Simulation summary

Q: What does r2SCAN give for Hg2Zn2O2(SeO4)2·H2O (space group No. 57)?
A: The energy of formation is -0.94 eV per atom.

Task: estimate the r2SCAN+rVV10 result for La2InTe (space group No. 63).
Answer: states at Fermi level with spin-orbit coupling 0.60 per eV per atom